Relaxed structures from a DFT study of Ga on Si's site near the interface of SiO2 on the polar faces of GaN

They can include metastable forms and reference structures, such as a clean host or a free molecule. Learned potentials proposed many of the starting structures, and made any amorphous part.

A periodic cell (Ga80H6N75O73Si32, charge +1), relaxed in r2SCAN:
266
Lattice="11.4786 0 0 -0.4415 11.4701 0 0.483 -0.349 25.1699" pbc="T T T"
N 8.503 7.26 0.483
N 9.43 4.22 0.601
N 2.457 8.866 0.577
N 6.297 4.904 0.708
N 3.238 5.731 0.674
N 5.479 8.029 0.735
N 4.656 11.181 0.701
N 1.962 0.51 0.8
N 1.054 3.495 0.801
N 0.179 6.619 0.752
N 10.791 9.618 0.82
N 10.367 1.204 0.889
N 7.257 1.955 0.897
N 7.766 10.375 0.851
N 4.168 2.746 0.991
Ga 8.062 5.468 1.236
Ga 11.159 4.758 1.295
Ga 1.999 7.128 1.307
Ga 10.251 7.838 1.311
Ga 4.169 9.395 1.345
Ga 1.134 10.121 1.279
Ga 3.756 0.922 1.429
Ga 9.04 2.458 1.418
Ga 2.805 4.004 1.444
Ga 5.039 6.2 1.375
Ga 7.25 8.574 1.372
Ga 6.829 0.159 1.454
Ga 0.62 1.711 1.479
Ga 5.936 3.213 1.524
Ga 9.513 10.919 1.504
N 11.193 4.778 3.245
N 8.104 5.531 3.223
N 5.023 6.278 3.306
N 1.946 7.072 3.265
N 10.285 7.822 3.269
N 7.236 8.565 3.303
N 4.161 9.354 3.297
N 1.073 10.11 3.265
N 6.81 0.157 3.385
N 3.72 0.92 3.375
N 0.627 1.712 3.399
N 9.005 2.48 3.365
N 5.915 3.222 3.433
N 2.806 4.009 3.365
N 9.462 10.879 3.419
Ga 9.423 4.281 3.946
Ga 0.162 6.561 3.914
Ga 1.945 0.406 3.986
Ga 10.334 1.207 4.026
Ga 7.247 1.945 4.025
Ga 4.128 2.716 4.021
Ga 1.034 3.509 3.983
Ga 6.362 5.024 3.983
Ga 3.257 5.795 3.971
Ga 8.547 7.286 3.962
Ga 5.464 8.065 3.963
Ga 2.388 8.857 3.95
Ga 10.8 9.59 3.963
Ga 7.69 10.344 4.007
Ga 4.598 11.121 4.014
N 1.925 0.408 5.929
N 1.026 3.492 5.912
N 9.412 4.273 5.893
N 6.344 5.028 5.923
N 3.266 5.788 5.904
N 0.162 6.545 5.872
N 8.541 7.296 5.91
N 5.466 8.066 5.916
N 2.384 8.854 5.904
N 10.788 9.585 5.908
N 7.676 10.344 5.946
N 10.322 1.19 5.965
N 7.216 1.945 5.951
N 4.113 2.723 5.96
N 4.585 11.118 5.956
Ga 8.981 2.481 6.546
Ga 11.182 4.757 6.541
Ga 1.941 7.063 6.52
Ga 10.308 7.816 6.547
Ga 6.798 0.157 6.59
Ga 3.682 0.921 6.573
Ga 0.627 1.701 6.578
Ga 5.895 3.243 6.569
Ga 2.779 4.019 6.565
Ga 8.092 5.528 6.604
Ga 5.022 6.289 6.593
Ga 7.225 8.567 6.596
Ga 4.148 9.331 6.592
Ga 1.052 10.107 6.599
Ga 9.455 10.846 6.564
N 1.953 7.062 8.443
N 6.795 0.155 8.536
N 3.666 0.919 8.515
N 0.634 1.688 8.53
N 8.952 2.472 8.469
N 5.872 3.246 8.508
N 2.741 4.028 8.498
N 11.167 4.733 8.479
N 5.017 6.286 8.545
N 10.292 7.813 8.493
N 9.465 10.83 8.505
N 8.061 5.52 8.561
N 7.226 8.57 8.551
N 4.155 9.327 8.555
N 1.045 10.108 8.567
Ga 10.297 1.191 9.034
Ga 0.185 6.537 9.021
Ga 7.192 1.965 9.142
Ga 4.074 2.746 9.069
Ga 9.401 4.234 9.147
Ga 4.571 11.146 9.132
Ga 1.933 0.413 9.245
Ga 1.001 3.479 9.201
Ga 3.24 5.788 9.19
Ga 8.542 7.295 9.21
Ga 5.485 8.04 9.226
Ga 2.364 8.81 9.163
Ga 10.772 9.557 9.222
Ga 7.704 10.356 9.182
Ga 6.288 5 9.256
N 10.254 1.197 10.91
N 4.001 2.774 10.946
N 0.24 6.533 10.885
N 7.141 1.967 11.085
N 9.376 4.213 11.083
N 3.245 5.779 11.107
N 2.398 8.81 11.11
N 7.76 10.377 11.124
N 4.549 11.166 11.099
N 0.919 3.447 11.22
N 8.53 7.274 11.179
N 5.5 8.059 11.241
N 10.802 9.495 11.244
N 1.944 0.416 11.305
N 6.226 4.97 11.265
Ga 4.153 9.361 11.503
Ga 11.121 4.857 11.63
Ga 6.813 0.169 11.701
Ga 3.768 1.06 11.748
Ga 0.454 1.59 11.712
Ga 8.935 2.424 11.684
Ga 5.734 3.129 11.725
Ga 10.365 7.607 11.691
Ga 9.552 10.915 11.698
Ga 2.74 4.014 11.798
Ga 8.031 5.458 11.776
Ga 1.914 7.008 11.803
Ga 7.29 8.621 11.884
Ga 1.101 10.036 11.924
Ga 4.921 6.28 11.989
O 10.625 6.05 13.081
O 10.925 0.302 13.214
O 4.886 2.015 13.183
H 2.767 3.952 13.32
H 1.699 6.903 13.307
O 8.894 1.959 13.435
O 6.16 11.236 13.418
O 8.17 5.297 13.564
O 7.429 8.901 13.679
O 1.377 9.684 13.667
O 4.75 6.396 13.814
Si 9.778 0.9 14.27
Si 9.587 5.573 14.258
Si 7.043 10.309 14.392
Si 4.931 2.383 14.79
O 8.439 11.105 14.766
O 6.008 3.614 14.867
Si 2.305 9.456 14.95
O 3.483 10.592 14.894
O 10.113 4.234 14.969
O 3.066 8.03 14.993
Si 3.871 6.638 15.153
O 3.464 2.837 15.29
O 2.785 5.419 15.33
O 9.575 6.81 15.301
O 10.519 1.653 15.49
O 5.41 1.142 15.693
O 0.937 3.448 15.671
O 6.038 10.161 15.667
Si 10.847 3.177 15.943
Si 2.457 3.945 15.91
Si 4.685 11.024 15.906
O 7.292 5.824 16.025
Si 6.72 4.291 16.161
O 1.435 9.595 16.295
Si 8.44 6.924 16.434
O 4.707 6.73 16.583
O 8.087 8.496 16.648
O 7.863 3.285 16.692
O 10.357 9.919 16.782
O 5.569 4.386 17.306
Si 0.329 9.56 17.442
Si 8.9 9.658 17.449
O 4.166 10.759 17.41
O 10.303 3.329 17.483
O 2.61 3.982 17.498
O 7.95 10.95 17.658
Si 5.177 5.857 17.888
O 9.016 6.449 17.872
Si 8.766 3.173 18.042
O 0.223 8.058 18.106
O 0.747 10.691 18.546
O 6.503 6.358 18.737
O 8.498 1.787 18.813
Si 4.747 -0.147 18.914
Si 2.622 4.774 18.883
O 3.959 5.698 18.942
Si 7.877 0.305 18.969
O 9.297 9.221 18.973
O 6.286 0.301 19.127
O 3.869 1.216 19.067
O 8.304 4.323 19.102
O 1.302 5.711 19.058
Si 8.052 5.925 19.062
Si 0.851 7.241 19.356
O 2.191 8.046 19.714
O 3.83 10.145 19.933
O 2.654 3.588 19.972
Si 1.085 -0.269 20.09
Si 3.072 2.044 20.214
Si 9.322 10.12 20.328
O 8.004 11.047 20.317
O 1.678 1.211 20.387
O 8.561 6.586 20.45
O 10.557 11.145 20.496
O 11.228 7.126 20.616
Si 2.722 9.219 20.7
O 1.438 10.161 21.026
Si 9.734 7.37 21.229
O 9.409 8.942 21.433
O 4.093 2.178 21.47
O 3.162 8.406 22.004
O 5.223 0.03 22.48
Si 4.833 1.565 22.752
O 9.674 6.788 22.794
O 11.055 4.188 23.228
O 2.418 5.077 23.346
Ga 0.712 5.489 23.369
O 6.133 2.247 23.468
O 4.948 4.467 23.473
O 8.378 4.384 23.552
O 6.977 6.593 23.636
O 1.132 1.074 23.679
O 9.651 2.056 23.694
Ga 3.25 8.811 23.739
O 5.299 9.043 23.657
O 2.298 10.354 23.704
O 7.799 -0.26 23.779
O 4.328 6.909 23.832
O 8.131 8.658 23.794
O 9.927 10.564 23.822
O 3.643 1.451 23.907
Ga 6.628 3.983 23.933
Si 8.547 7.095 23.921
Ga 5.603 10.858 23.92
Si 9.733 3.623 23.97
Ga 10.89 0.811 24.089
Si 3.814 5.374 24.064
Si 2.468 0.36 24.192
Si 5.786 7.589 24.165
Si 8.446 10.166 24.254
O 0.477 6.847 24.54
H 7.722 1.556 25.042
H 1.582 3.028 24.955
H 11.186 9.358 24.973
H 4.653 2.37 25.142

A periodic cell (Ga80H6N75O73Si32, charge -1), relaxed in r2SCAN:
266
Lattice="11.4786 0 0 -0.4415 11.4701 0 0.483 -0.349 25.1699" pbc="T T T"
N 8.469 7.201 0.504
N 2.333 8.803 0.618
N 4.586 11.108 0.647
N 9.38 4.174 0.729
N 5.418 7.999 0.729
N 6.255 4.881 0.771
N 3.228 5.721 0.765
N 0.128 6.46 0.754
N 10.729 9.564 0.815
N 1.905 0.479 0.861
N 10.317 1.182 0.927
N 7.199 1.919 0.915
N 1.014 3.464 0.88
N 7.722 10.348 0.854
N 4.122 2.718 1.008
Ga 10.279 7.734 1.239
Ga 8.022 5.437 1.274
Ga 1.879 7.057 1.323
Ga 7.208 8.539 1.331
Ga 4.067 9.332 1.278
Ga 1.063 10.085 1.282
Ga 6.757 0.105 1.396
Ga 3.717 0.877 1.386
Ga 8.98 2.421 1.45
Ga 11.126 4.733 1.379
Ga 5 6.196 1.403
Ga 0.573 1.693 1.507
Ga 5.889 3.184 1.541
Ga 2.765 3.987 1.465
Ga 9.469 10.874 1.483
N 11.146 4.714 3.346
N 8.063 5.494 3.273
N 4.989 6.249 3.347
N 1.898 7.026 3.313
N 10.256 7.774 3.252
N 7.197 8.529 3.292
N 4.11 9.314 3.281
N 1.022 10.074 3.292
N 6.757 0.116 3.364
N 3.683 0.885 3.368
N 0.585 1.673 3.438
N 8.952 2.431 3.407
N 2.769 3.969 3.402
N 9.421 10.837 3.419
N 5.874 3.187 3.46
Ga 0.117 6.515 3.918
Ga 8.517 7.26 3.941
Ga 5.424 8.043 3.945
Ga 2.345 8.815 3.934
Ga 10.753 9.537 3.944
Ga 1.91 0.367 3.974
Ga 10.292 1.16 4.025
Ga 7.194 1.893 4.021
Ga 4.087 2.674 4.018
Ga 0.999 3.466 4.011
Ga 9.376 4.234 3.972
Ga 6.322 4.993 3.993
Ga 3.218 5.762 3.976
Ga 7.643 10.309 3.972
Ga 4.552 11.075 3.984
N 1.896 0.376 5.938
N 0.998 3.456 5.948
N 9.372 4.238 5.93
N 6.309 4.995 5.946
N 3.234 5.755 5.925
N 0.124 6.514 5.9
N 8.509 7.27 5.913
N 5.432 8.041 5.921
N 2.352 8.824 5.912
N 10.75 9.55 5.911
N 7.639 10.315 5.937
N 10.288 1.155 5.98
N 7.177 1.908 5.962
N 4.081 2.688 5.974
N 4.551 11.085 5.951
Ga 8.943 2.444 6.543
Ga 11.148 4.725 6.541
Ga 1.907 7.033 6.51
Ga 10.272 7.786 6.543
Ga 9.419 10.811 6.548
Ga 6.761 0.12 6.577
Ga 3.652 0.886 6.564
Ga 0.595 1.665 6.572
Ga 5.862 3.21 6.564
Ga 2.751 3.987 6.568
Ga 8.058 5.503 6.599
Ga 4.989 6.264 6.585
Ga 7.193 8.54 6.578
Ga 4.114 9.303 6.579
Ga 1.017 10.074 6.58
N 1.931 7.038 8.444
N 6.769 0.129 8.538
N 3.644 0.893 8.52
N 0.607 1.661 8.535
N 8.925 2.446 8.475
N 5.847 3.222 8.515
N 2.717 4.004 8.511
N 11.142 4.707 8.49
N 10.264 7.791 8.502
N 7.201 8.549 8.548
N 9.437 10.804 8.504
N 8.035 5.501 8.569
N 4.991 6.265 8.552
N 4.13 9.306 8.56
N 1.017 10.084 8.565
Ga 10.27 1.165 9.022
Ga 0.162 6.514 9.006
Ga 7.168 1.941 9.134
Ga 4.05 2.721 9.064
Ga 9.375 4.212 9.137
Ga 2.337 8.787 9.148
Ga 4.547 11.123 9.128
Ga 1.907 0.389 9.232
Ga 0.977 3.452 9.194
Ga 6.266 4.978 9.246
Ga 3.215 5.766 9.185
Ga 8.515 7.276 9.204
Ga 5.463 8.02 9.214
Ga 10.747 9.536 9.21
Ga 7.678 10.332 9.172
N 10.233 1.18 10.902
N 3.984 2.757 10.947
N 0.227 6.519 10.873
N 7.127 1.953 11.083
N 9.357 4.202 11.079
N 3.226 5.762 11.11
N 2.376 8.793 11.1
N 7.743 10.361 11.121
N 4.535 11.148 11.113
N 0.9 3.427 11.222
N 8.511 7.263 11.183
N 5.486 8.047 11.238
N 1.928 0.404 11.292
N 6.214 4.955 11.263
N 10.788 9.483 11.253
Ga 4.13 9.338 11.489
Ga 11.106 4.841 11.61
Ga 6.801 0.156 11.694
Ga 3.747 1.045 11.735
Ga 0.433 1.571 11.713
Ga 8.921 2.412 11.671
Ga 5.719 3.118 11.719
Ga 10.351 7.593 11.675
Ga 9.538 10.903 11.685
Ga 2.719 3.996 11.797
Ga 8.017 5.445 11.773
Ga 1.894 6.995 11.794
Ga 7.274 8.612 11.887
Ga 1.093 10.03 11.911
Ga 4.911 6.266 11.969
O 10.629 6.05 13.059
O 10.962 0.331 13.196
O 4.889 2.054 13.19
H 2.737 3.938 13.321
H 1.681 6.925 13.302
O 6.652 -0.172 13.433
O 8.933 1.99 13.437
O 8.179 5.305 13.564
O 7.417 8.927 13.681
O 1.432 9.752 13.658
O 4.779 6.393 13.794
Si 9.601 5.586 14.244
Si 9.821 0.929 14.259
Si 7.078 10.347 14.394
O 8.498 11.116 14.743
Si 4.966 2.447 14.787
O 6.051 3.671 14.848
O 3.135 8.088 14.928
Si 2.373 9.515 14.928
O 3.551 10.652 14.871
O 10.146 4.254 14.951
Si 3.909 6.682 15.127
O 3.512 2.911 15.318
O 2.804 5.484 15.325
O 9.615 6.836 15.272
O 10.568 1.683 15.477
O 5.466 1.213 15.683
O 0.98 3.491 15.67
O 6.088 10.23 15.686
Si 10.89 3.211 15.932
Si 2.491 4.013 15.927
Si 4.733 11.099 15.904
O 7.342 5.877 16.009
Si 6.764 4.346 16.144
O 1.531 9.646 16.285
Si 8.499 6.969 16.423
O 4.759 6.795 16.541
O 8.168 8.546 16.631
O 7.902 3.334 16.677
O 10.464 9.919 16.773
O 5.606 4.451 17.279
Si 9.004 9.69 17.445
O 4.183 10.872 17.395
O 10.345 3.378 17.464
O 2.629 4.076 17.511
Si 0.443 9.613 17.455
O 8.079 11.005 17.629
O 9.084 6.487 17.849
Si 5.236 5.933 17.855
Si 8.809 3.23 18.029
O 0.414 8.141 18.154
O 0.828 10.79 18.513
O 6.568 6.434 18.677
O 8.569 1.84 18.793
Si 4.836 -0.101 18.922
Si 7.979 0.343 18.944
Si 2.697 4.863 18.906
O 4.027 5.801 18.91
Si 8.107 5.99 19.049
O 9.38 9.25 18.963
O 6.387 0.339 19.053
O 8.336 4.381 19.076
O 1.394 5.801 19.107
O 3.964 1.247 19.178
Si 0.927 7.317 19.466
O 3.984 10.121 19.859
O 2.82 3.676 19.975
O 2.229 8.098 19.978
Si 1.167 -0.156 20.057
O 1.647 1.378 20.279
Si 3.109 2.113 20.263
Si 9.403 10.132 20.335
O 8.103 11.091 20.287
O 8.566 6.652 20.432
O 10.657 11.136 20.49
O 11.187 7.173 20.55
Si 2.875 9.357 20.791
O 1.653 10.413 20.996
Si 9.755 7.384 21.27
O 9.437 8.968 21.441
O 4.001 2.193 21.605
O 3.418 8.817 22.171
O 5.3 0.042 22.381
Si 4.828 1.511 22.806
O 9.62 6.736 22.773
O 0.919 7.585 23.426
O 6.079 2.261 23.533
O 4.927 4.491 23.537
O 5.72 8.958 23.48
O 11.062 4.546 23.565
O 2.325 5.001 23.62
O 9.746 2.201 23.66
O 8.371 4.423 23.663
O 6.957 6.559 23.673
Ga 2.426 8.545 23.674
O 7.755 -0.263 23.826
O 1.123 1.222 23.774
O 8.325 8.627 23.827
O 1.803 10.267 23.82
Ga 5.555 10.698 23.814
O 9.889 10.658 23.824
Ga 0.744 5.886 23.919
O 4.243 6.915 23.854
Si 8.525 7.038 23.927
O 3.682 1.194 23.965
Ga 6.609 4.009 23.983
Ga 10.869 0.884 24.116
Si 9.788 3.745 24.073
Si 3.765 5.368 24.141
Si 5.72 7.549 24.131
Si 2.35 0.304 24.246
Si 8.43 10.163 24.247
H 1.512 3.064 25.025
H 11.184 9.304 24.962
H 7.657 1.539 25.057
H 4.644 2.377 25.16

A periodic cell (Ga80H6N75O73Si32, charge -1), relaxed in r2SCAN:
266
Lattice="11.4786 0 0 -0.4415 11.4701 0 0.483 -0.349 25.1699" pbc="T T T"
H 4.183 2.746 0.016
N 8.538 7.284 0.48
N 0.208 6.59 0.617
N 9.464 4.245 0.699
N 2.487 8.872 0.652
N 4.685 11.196 0.73
N 2.01 0.533 0.816
N 1.092 3.521 0.835
N 6.324 4.943 0.77
N 3.285 5.745 0.795
N 5.534 8.069 0.809
N 10.84 9.635 0.785
N 10.398 1.228 0.879
N 7.291 1.982 0.915
N 7.808 10.396 0.863
N 4.203 2.763 1.037
Ga 10.353 7.809 1.222
Ga 11.219 4.832 1.29
Ga 8.098 5.495 1.254
Ga 1.958 7.107 1.301
Ga 1.172 10.149 1.285
Ga 6.866 0.18 1.445
Ga 9.081 2.486 1.423
Ga 5.066 6.234 1.43
Ga 7.316 8.597 1.386
Ga 4.203 9.413 1.386
Ga 3.794 0.938 1.451
Ga 0.652 1.739 1.457
Ga 5.971 3.241 1.542
Ga 2.834 4.016 1.489
Ga 9.559 10.935 1.476
N 10.323 7.827 3.226
N 11.22 4.783 3.28
N 8.129 5.549 3.257
N 1.958 7.084 3.289
N 7.273 8.582 3.326
N 4.188 9.368 3.338
N 1.096 10.126 3.278
N 6.836 0.17 3.393
N 3.746 0.933 3.404
N 0.651 1.723 3.398
N 9.029 2.484 3.384
N 2.829 4.016 3.414
N 5.051 6.299 3.363
N 9.494 10.888 3.408
N 5.942 3.236 3.462
Ga 9.453 4.29 3.945
Ga 0.18 6.566 3.911
Ga 10.822 9.588 3.942
Ga 1.964 0.422 3.986
Ga 10.362 1.214 4.017
Ga 7.273 1.955 4.03
Ga 4.154 2.729 4.037
Ga 1.048 3.518 3.992
Ga 6.391 5.04 4.001
Ga 3.272 5.813 3.981
Ga 8.591 7.303 3.953
Ga 5.5 8.083 3.981
Ga 2.406 8.862 3.951
Ga 7.722 10.361 4.001
Ga 4.627 11.135 4.026
N 1.938 0.417 5.939
N 1.036 3.496 5.929
N 9.424 4.279 5.907
N 6.36 5.036 5.948
N 3.277 5.8 5.925
N 0.17 6.554 5.886
N 8.561 7.308 5.916
N 5.485 8.078 5.939
N 2.397 8.863 5.917
N 10.8 9.589 5.904
N 10.337 1.196 5.969
N 7.23 1.95 5.965
N 4.129 2.731 5.981
N 7.693 10.354 5.952
N 4.602 11.127 5.974
Ga 8.996 2.488 6.547
Ga 11.192 4.766 6.543
Ga 1.946 7.072 6.524
Ga 6.815 0.163 6.596
Ga 3.695 0.928 6.575
Ga 0.637 1.709 6.58
Ga 5.912 3.25 6.574
Ga 2.788 4.028 6.566
Ga 8.11 5.538 6.606
Ga 5.034 6.299 6.598
Ga 10.322 7.825 6.551
Ga 7.245 8.577 6.6
Ga 4.16 9.338 6.596
Ga 1.062 10.114 6.594
Ga 9.471 10.853 6.561
N 6.801 0.156 8.545
N 3.67 0.923 8.52
N 0.634 1.695 8.537
N 8.956 2.476 8.476
N 5.878 3.249 8.516
N 2.74 4.034 8.502
N 11.167 4.738 8.487
N 1.948 7.068 8.452
N 10.292 7.821 8.502
N 9.467 10.835 8.509
N 8.067 5.527 8.571
N 5.02 6.292 8.555
N 7.229 8.575 8.562
N 4.158 9.329 8.563
N 1.046 10.114 8.571
Ga 10.299 1.195 9.038
Ga 0.18 6.541 9.028
Ga 7.195 1.966 9.146
Ga 4.075 2.753 9.063
Ga 4.573 11.148 9.135
Ga 1.934 0.421 9.243
Ga 1 3.486 9.205
Ga 9.403 4.238 9.155
Ga 3.239 5.794 9.186
Ga 8.544 7.301 9.219
Ga 5.486 8.044 9.236
Ga 2.366 8.814 9.163
Ga 10.772 9.563 9.226
Ga 7.708 10.359 9.193
Ga 6.292 5.004 9.256
N 10.247 1.199 10.915
N 3.989 2.781 10.937
N 0.216 6.532 10.895
N 7.132 1.964 11.088
N 9.365 4.212 11.094
N 3.232 5.785 11.099
N 2.391 8.807 11.109
N 7.755 10.376 11.138
N 4.539 11.164 11.098
N 0.905 3.452 11.226
N 8.52 7.278 11.19
N 10.791 9.498 11.246
N 1.935 0.425 11.296
N 6.221 4.968 11.258
N 5.488 8.054 11.256
Ga 4.144 9.361 11.52
Ga 6.803 0.168 11.716
Ga 3.76 1.065 11.742
Ga 0.446 1.595 11.716
Ga 8.924 2.421 11.691
Ga 5.723 3.13 11.722
Ga 11.106 4.86 11.654
Ga 10.351 7.61 11.708
Ga 9.545 10.919 11.712
Ga 2.731 4.021 11.793
Ga 8.02 5.46 11.782
Ga 1.899 7.008 11.8
Ga 7.275 8.621 11.904
Ga 1.094 10.044 11.905
Ga 4.909 6.263 11.99
O 10.589 6.047 13.107
O 10.908 0.308 13.224
O 4.873 1.998 13.152
H 2.753 3.981 13.311
H 1.631 6.864 13.29
O 8.853 1.926 13.432
O 6.122 11.185 13.415
O 8.135 5.301 13.568
O 1.372 9.727 13.64
O 7.377 8.866 13.704
O 4.715 6.237 13.809
Si 9.743 0.882 14.28
Si 9.547 5.553 14.287
Si 7.003 10.281 14.418
O 8.414 11.071 14.744
Si 4.881 2.391 14.758
O 5.939 3.637 14.812
O 3.105 8.005 14.759
Si 2.306 9.41 14.904
O 3.454 10.575 14.931
O 10.055 4.186 14.952
Si 3.802 6.587 15.107
O 3.38 2.808 15.19
O 2.702 5.383 15.358
O 9.535 6.746 15.371
O 10.45 1.631 15.516
O 5.386 1.159 15.644
O 0.848 3.431 15.714
O 6 10.177 15.692
Si 2.392 3.882 15.913
Si 4.649 11.052 15.94
Si 10.753 3.156 15.988
O 7.171 5.893 15.982
Si 6.605 4.357 16.119
O 1.422 9.333 16.22
Si 8.351 6.941 16.454
O 4.571 6.776 16.552
O 8.108 8.537 16.61
O 7.743 3.37 16.683
O 10.437 9.863 16.816
O 5.401 4.421 17.203
O 4.134 10.888 17.436
O 10.144 3.312 17.5
O 2.62 3.778 17.483
Si 0.406 9.394 17.463
Si 8.954 9.656 17.467
O 7.983 10.942 17.673
Si 4.974 5.856 17.85
O 8.811 6.46 17.924
Si 8.592 3.187 18.064
O 0.285 7.881 18.086
O 1.024 10.414 18.52
O 6.277 6.338 18.709
O 8.237 1.795 18.775
Si 2.466 4.627 18.837
O 1.047 5.421 18.801
O 3.722 5.671 18.849
Si 4.626 -0.013 18.966
Si 7.854 0.227 19.025
O 4.128 1.561 19.019
O 9.334 9.178 18.962
O 8.134 4.345 19.13
Si 7.818 5.947 19.102
O 6.265 0.011 19.277
Si 0.535 6.872 19.324
O 3.129 10.656 19.862
O 2.547 3.541 20.014
Si 1.29 10.866 20.099
Si 3.187 2.06 20.256
O 10.697 6.726 20.274
O 1.704 7.364 20.299
Si 9.603 10.16 20.268
O 10.929 11.024 20.293
O 8.265 11.122 20.291
O 1.978 1.003 20.509
O 8.143 6.691 20.5
Si 9.496 7.335 21.156
O 1.227 9.725 21.287
O 9.506 8.937 21.374
O 4.217 2.325 21.503
Si 1.708 8.245 21.652
O 3.206 8.165 22.193
O 5.313 0.127 22.473
O 9.52 6.77 22.717
Si 4.921 1.656 22.772
O 0.759 7.614 22.866
O 6.229 2.308 23.516
O 11.114 4.636 23.531
O 9.875 2.247 23.645
O 4.937 4.448 23.576
O 2.371 5.175 23.604
O 1.206 1.036 23.697
O 8.429 4.457 23.669
Ga 0.765 6.032 23.747
O 6.966 6.593 23.698
O 5.328 9.054 23.71
O 2.539 10.413 23.736
O 7.799 -0.226 23.837
O 8.131 8.679 23.814
Ga 3.307 8.779 23.846
O 9.927 10.63 23.818
O 3.719 1.517 23.927
Si 8.531 7.098 23.919
Ga 5.594 10.877 23.918
Si 9.863 3.798 24.038
Ga 6.667 4.053 23.976
O 4.4 6.892 24.005
Ga 10.945 0.868 24.054
Si 2.571 0.391 24.195
Si 3.82 5.378 24.173
Si 5.822 7.614 24.244
Si 8.462 10.193 24.254
H 11.254 9.395 24.936
H 1.631 3.137 24.981
H 7.728 1.6 25.059
